According to r2SCAN+D3(BJ), AsS2 (#12) (+2% axial strain along [010] at fixed cross-section) has a directionally averaged hole effective mass (harmonic mean) of 0.415 mₑ, an energy relative to the unstrained structure of 2.445 meV atom⁻¹ and a σ (uniaxial, tension positive) of 1.780 GPa. At the ωB97X level, MgHg4S5 (#156) shows a calculated minimum direct band gap of 5.160 eV.